Compound; Symmetry; Case; Functional; Remark; Result
wurtzite ZnO; P63mc; N on O's site next to a vacancy of Zn, net spin 1 μB at charge 0 and 2 μB at charge -1, in a metastable form at charge 0; r2SCAN meta-GGA; "one charge is never the lowest (negative U); may be a broken-symmetry spin state; this method missed its lab check"; "charge-state transition level (0/-) referenced to the VBM 0.19 eV; charge-state transition level (0/-) under the CBM 1.07 eV"
Al; No. 225; pair of substitutional copper atoms on the Al sublattice, separated by 4.01 Å, their lattice sites by 3.99 Å, 4 host atoms adjacent to both, 108-site supercell; RPBE on rescaled r2SCAN geometries; "the same calculation in r2SCAN missed its lab check on indium's pairs in Cu and Ag; may not be converged with the k-mesh"; binding energy (positive for attraction) 0.006 eV
TiN; No. 225; Cᵢ diffusion, host N pushed off its site and replaced by C in the relaxed initial state; PBEsol on rescaled r2SCAN geometries; "not checked against measurements; a lower path may have been missed"; "activation barrier for 3D migration neglecting zero-point vibrational energy 1.53 eV; energy barrier to diffusion in 3D with zero-point vibrational energy from r2SCAN 1.50 eV"
subsurface interstitial H under the Al-terminated Al3Ti(110) surface; -; 1.4 H atoms/nm², most stable site 2.15 to 5 Å deep; rev-vdW-DF2; -; "largest host-lattice atomic displacement u_max 0.11 Å; energy penalty for host lattice deformation 0.11 eV"
SiC; No. 216; Si-site Nb at the 30° C-core Shockley partial, Burgers vector 1/6⟨112⟩, line along ⟨110⟩, glide plane (111), core structure: glide set, with its core atoms paired along the line, one defect per 12.3 Å of line; r2SCAN meta-GGA; this method missed its lab check in Si; "dislocation binding energy for a Fermi level 0.49 eV above the valence band maximum, positive if attractive 0.94 eV; dislocation binding energy for a Fermi level 1.72 eV above the valence band maximum, positive if attractive 1.87 eV"
La₂Si₂O₇ in the amorphous state; -; reaction Si-O + HF → Si-F + H-O of one molecule with one Si-O bond, one scissile bond of 1.64 Å chosen for a low-energy product, 4 O around the attacked Si, 1 Si and 2 La around the leaving O at 96° and 108° to the scissile bond; r2SCAN+rVV10; "a learned potential made the glass; other bonds change too"; "ΔZPE of the pre-reaction complex (vs. free molecule + bare glass) 0.03 eV; zero-point energy correction to the reaction energy (relative to the free gas and the empty glass) 0.09 eV"
cassiterite (SnO₂); -; Rh atom occupying a Sn lattice site (RhSn), charge 0, spin 1/2, about D2h symmetry, nucleus: Sn with 6 O at 2.06 to 2.07 Å, 3.18 Å from the atom with the most spin, mean of 2 alike; DD-PBE0 on HSE06 geometries; -; Voronoi spin population of the atom -0.001 electrons
non-crystalline In–Ga–Zn oxide with [In]:[Ga]:[Zn] = 4:1:1; -; "In atom (bonded to 5 O; 3.30 Å from the defect) at interstitial H (charge -1; as a hydroxyl; nearest metals In at 2.6 Å, In at 2.7 Å, In at 2.8 Å, Zn at 3.2 Å and In at 3.2 Å)"; r2SCAN meta-GGA; "not checked against measurements; a learned potential made the glass; it may ionize in a larger cell; metals trap two of the electrons, and in HSE06 such forms are almost never as stable as charge +1; without the cell's charged background, about 0.2 eV higher per unit of positive charge; with the core hole its sign may differ"; "initial-state contribution to the In 1s binding energy shift from the average over In atoms in the defect-free film 0.01 eV; In 1s BE shift (initial state only, same atom, defective minus pristine) 0.13 eV"
bare (0001) β-Si₃N₄; -; F atom (bonded to C, and to Si of the surface) of intact adsorbed hexafluorobutadiene, coverage = 0.67/nm2; HSE06 ΔSCF on r2SCAN+rVV10 geometries; "not checked against measurements; the surface is metastable, as it has a lower form; at best metastable, as a reacted form is lower; less sure, as electrons probably drifted into a level that the hole pulls down"; F 1s XPS peak shift on the binding-energy scale (zero at F bonded to C in gas-phase C₄F₆, with its heavy neighbor 1.35 Å away) 1.68 eV
corundum (Al₂O₃); -; Zn atom occupying an Al lattice site paired with the H interstitial (Zn_Al–Hᵢ), net spin moment: 1 μB for charge -1, 0 μB for charge -2; HSE06 hybrid DFT; "one charge is never the lowest (negative U); the pair isn't bound at some charges"; "configuration coordinate displacement ΔQ for the -1/-2 transition 2.60 amu^½ Å; max. atomic displacement, -1/-2 0.27 Å"
Al₀.₂₅Ga₀.₇₅N with Si₃N₄ films on its polar faces; -; "N atom (bonded to 3 Si at 1.66 to 1.76 Å; 5.3 Å from the defect's centre; 5.4 Å into the amorphous Si3N4 from the interface at the metal face (0001) of Al0.25Ga0.75N) at an N vacancy (charge 0; spin moment 1 μB; 3.7 Å into the amorphous Si3N4 from the interface at the N face (000-1) of Al0.25Ga0.75N) in a stack"; PBEsol ΔSCF on HSE06 geometries; "atoms' shifts narrowly missed their lab check; one small model of the interface; the mean of any spin-split line; the carrier is trapped on other atoms nearby"; XPS binding-energy shift of N 1s from the same atom's defect-free value 0.09 eV
gaseous Si(CH2tBu)(OMe)3; -; name: trimethoxy(neopentyl)silane; binary-encounter-Bethe (BEB) theory on G0W0 levels//ωB97X-D3(BJ); this method missed its lab check; peak value of the total electron ionisation cross-section Q_ion 31.9 Å²
SiH₂I₂ adsorbate on the Si termination of NbSi₂(101̄2) with an existing CH₃ adlayer (7.8 CH₃ nm⁻²); -; surface cell area 1.53 nm²; rev-vdW-DF2; "the surface itself rearranges; an adsorbed state may be short-lived; it may split as it lands; may include a further rebuilding of the surface"; "q_ads (Bader) 0.02 e; adsorbate-induced work function change 0.09 eV; maximum harmonic vibrational wavenumber of the adsorbate 2188 1/cm"
interstitial H near the HfO₂/Si(001) interface; -; 0.1 Å into the amorphous HfO2 from interface 2, the lower (001) face of Si against HfO2, bonded to 2 Si at charge +1, bonded to 1 Si at charge -1; HISS; "one site in one model; a metastable level in HSE06; its rebonding leaves an atom further out short of a bond; the same calculation in HSE06 missed its lab check"; "(+1/0) charge transition level above the Si VBM 0.92 eV; (0/-1) charge transition level above the Si VBM 0.38 eV"
amorphous oxide of In and Zn in the atomic ratio 1:3; -; O atom (bonded to 3 In at 2.06 to 2.12 Å), defect-free quenched configuration #7; LAK on r2SCAN geometries; "such values missed their lab check; a learned potential made the glass"; C_Q(¹⁷O) 4.09 MHz
bulk MgO; Fm-3m; etch reaction MgO(s) + 2 HCl(g) + 2 NMe3(g) → MgCl2(NMe3)2(g) + H2O(g); rev-vdW-DF2//r2SCAN+rVV10; only r2SCAN+rVV10 has a lab check's verdict; overall reaction energy per atom removed -1.12 eV
LiIr₃; No. 44; (100) single crystal, in-plane transport perpendicular to [001], fully diffuse surface scattering (p = 0); r2SCAN + a Boltzmann size-effect model; "not checked against measurements; its bulk resistivity comes from a calculation that missed its lab check"; "295 K resistivity of a square nanowire, 5 nm × 5 nm cross-section 42.6 micro-ohm cm; 295 K resistivity of a square nanowire, 10 nm × 10 nm cross-section 32.9 micro-ohm cm; 295 K resistivity of a square nanowire, 20 nm × 20 nm cross-section 27.8 micro-ohm cm"
gas-phase reaction NiCl₂ + CH₃SH → Ni(CH₃S)Cl + HCl; -; -; r2SCAN-D4//ωB97X-D3(BJ); the same calculation in ωB97M-V missed its lab check on transition metals' reaction enthalpies; enthalpy change from reactants to products at 298 K 27.2 kJ/mol
O-covered Ir(111) (0.25 ML, fcc sites, 2×2); -; Cl atom (bonded to Si, and to Ir of the surface) of intact adsorbed SiH3Cl, coverage = 0.98/nm2; RPBE ΔSCF on r2SCAN+rVV10 geometries; "its lab check passed, but had no case like this; at best metastable, as a reacted form is lower"; Cl 2p3/2 binding energy (referenced to the Fermi level, calibrated to one measured line) 199.65 eV
In₂O₃ in the amorphous state; -; "O atom (neighbours In at 2.06 Å (which has 5 O), In at 2.08 Å (5 O), In at 2.08 Å (5 O); 2.52 Å from the defect) at an O vacancy (charge +2; the missing O was bonded to 4 In; nearest metals In at 2.4 Å, In at 2.4 Å, In at 2.4 Å, In at 2.5 Å and In at 3.1 Å)"; r2SCAN with half a core hole; "such values missed their lab check; a learned potential made the glass"; "O K-edge onset energy relative to that of the same atom in the defect-free cell -0.32 eV; O K-edge NEXAFS centroid shift referenced to the same atom without the defect 0.19 eV"
non-crystalline In–Ga–Zn oxide with [In]:[Ga]:[Zn] = 1:2:1; -; "O atom (of a hydroxyl; neighbours Ga at 1.89 Å (which has 4 O), Ga at 1.97 Å (5 O); H at 0.984 Å; 0.98 Å from the defect) at interstitial H (charge +1; as a hydroxyl; nearest metals Ga at 2.3 Å, Ga at 2.4 Å, In at 2.8 Å, Ga at 2.9 Å and In at 3.0 Å)"; LAK ΔSCF on r2SCAN geometries; "a learned potential made the glass; includes a lasting rearrangement of the glass; without the cell's charged background, about 0.2 eV higher per unit of positive charge"; O 1s binding energy relative to the average for oxygen in the defect-free film 2.18 eV
amorphous InGaZnO₄ surface carrying 6.9 × 10¹⁴ OH/cm²; -; band of the O-H stretch of hydrogen-bonded OH bonded to two Zn (one mode per cell) at the reacting site before the step O-H* + O-AlCl2* → (O)2AlCl* + HCl (earlier: AlCl3 monomer binds at O-H and loses Cl as HCl), cell area 1.2 nm²; rev-vdW-DF2; "one small patch, and a learned potential made the glass; other bonds also changed, which the equation doesn't show"; bond length averaged over the stretching bonds 0.985 Å
a-SiO₂ with F (reconstructed); -; one impact of a neutral 50 eV Ar atom, incident at 30° from the normal, on a line that passes 1.22 Å from F at the top and 0.88 Å from O 3.1 Å below the top, slab at 0 K; r2SCAN molecular dynamics; "one trajectory, not a mean; a learned potential made the glass"; "final KE of the retained atoms (t = 323 fs) 13.32 eV; final ΔE_pot (t = 323 fs) 13.86 eV; cumulative energy removed by heat-bath damping at the end of the run (t = 323 fs) 19.33 eV"
monoclinic HfO₂; -; C atom occupying an O lattice site paired with a Si atom occupying a Hf lattice site (CO–SiHf), O site with 3 Hf ligands, mean bond length 2.08 Å, net spin moment 1 μB when the charge is +3 and 0 μB when it is +2; HSE06 hybrid DFT; "it has rearranged away from the named sites; the host also self-traps holes; such barriers missed their lab check, and real ones can be far lower"; "classical hole capture barrier at charge +2 from the configuration coordinate diagram 0.27 eV; Marcus barrier for hole capture in charge state +2 0.27 eV"